formula  space group  case  method  result
LaPtAl4Ge2  R-3m  on the lattice of LaNiAl4Ge2  DFT (r2SCAN)  density of states within about 0.2 eV of the Fermi level 0.205 states/eV per atom
Pt7Te  Fm-3m  -  DFT-LDA  density of states within about 0.2 eV of the Fermi level 1.392 states/eV per atom
CaScTaIr2  I-4m2  -  HISS  density of states within about 0.2 eV of the Fermi level 0.498 states/eV per atom
ScPtGa  P63/mmc, no. 194  on the lattice of TiPtGa  r2SCAN+SOC  density of states within about 0.2 eV of the Fermi level 0.369 states/eV per atom
Ta3In  P4/mmm, no. 123  +1.6% uniaxial strain along [001]  DFT (PBEsol)  density of states within about 0.2 eV of the Fermi level 0.540 states/eV per atom; mean Fermi velocity 3.778 10⁵ m/s; Drude plasma energy (mean over directions) 3.805 eV; Drude plasma energy (in the basal plane) 4.261 eV; Drude plasma energy (along c) 2.667 eV; resistivity times mean free path, ρλ (mean over directions) 16.95 10⁻¹⁶ Ω m²
CdNbIr2  P4/mmm  -  BEEF-vdW  density of states within about 0.2 eV of the Fermi level 0.715 states/eV per atom; mean Fermi velocity 5.171 10⁵ m/s; shear modulus (Hill average) 63.68 GPa; Young's modulus (Hill average) 168.9 GPa; elastic constant C11 239.1 GPa; elastic constant C12 101.3 GPa
Au4CuSn3  Pmm2, no. 25  -  DFT (PBEsol)  density of states within about 0.2 eV of the Fermi level 0.344 states/eV per atom
TiMoAu  P4/nmm, no. 129  on the lattice of TiNbAu  DFT (r2SCAN)  density of states within about 0.2 eV of the Fermi level 0.548 states/eV per atom; Drude plasma energy (mean over directions) 3.819 eV; Drude plasma energy (in the basal plane) 4.053 eV; Drude plasma energy (along c) 3.304 eV; resistivity times mean free path, ρλ (mean over directions) 14.88 10⁻¹⁶ Ω m²; resistivity times mean free path, ρλ (in the basal plane) 13.54 10⁻¹⁶ Ω m²
Co2HfSi2  I4/mmm, no. 139  +3.6% shear strain between [100] and [001]  hybrid DFT (HSE06)  density of states within about 0.2 eV of the Fermi level 0.286 states/eV per atom; energy relative to the unstrained cell 7.151 meV/atom; shear stress 4.922 GPa
NbZn  P21/m, no. 11  -  optB88-vdW  density of states within about 0.2 eV of the Fermi level 0.648 states/eV per atom
ErIrSi3  I4mm  -  hybrid DFT (HSE06)  density of states within about 0.2 eV of the Fermi level 0.793 states/eV per atom; spin polarisation near the Fermi level -73.42 %; largest spin moment on one atom 2.464 μB
ReTiMoS6  P3m1, no. 156  -  LDA+SOC  density of states within about 0.2 eV of the Fermi level 0.495 states/eV per atom; largest spin moment on one atom 0.002 μB
CuZn2Ga  P63/mmc, no. 194  on the lattice of RhZn2Ga  SOGGA  density of states within about 0.2 eV of the Fermi level 0.292 states/eV per atom
SrMgCu2Si2  P-3m1  -  DFT (PBEsol)  density of states within about 0.2 eV of the Fermi level 0.397 states/eV per atom; shear modulus (Hill average) 52.93 GPa; Young's modulus (Hill average) 129.3 GPa; elastic constant C11 183.8 GPa; elastic constant C12 46.27 GPa; elastic constant C13 35.77 GPa
MoRu2Ni  P-6m2  at 1.5 GPa  DFT (r2SCAN)  density of states within about 0.2 eV of the Fermi level 1.260 states/eV per atom; mean Fermi velocity 3.223 10⁵ m/s; Drude plasma energy (mean over directions) 6.061 eV; Drude plasma energy (in the basal plane) 6.359 eV; Drude plasma energy (along c) 5.416 eV; resistivity times mean free path, ρλ (mean over directions) 5.787 10⁻¹⁶ Ω m²
AlB2-type zirconium boride  -  +0.5% biaxial strain in the (10-10) plane  DFT-LDA  density of states within about 0.2 eV of the Fermi level 0.101 states/eV per atom; energy relative to the unstrained cell 1.002 meV/atom; mean in-plane stress, positive in tension 3.210 GPa